r2SCAN predicts that K2PbO3 (P6_3/mcm) has an electronic permittivity by r2SCAN of 4.03.
r2SCAN predicts that Ba2SrCl6 (P-6) has an electronic permittivity by r2SCAN of 3.11.
r2SCAN predicts that AgAuS (P2_1/m) has an electronic permittivity by r2SCAN of 9.15.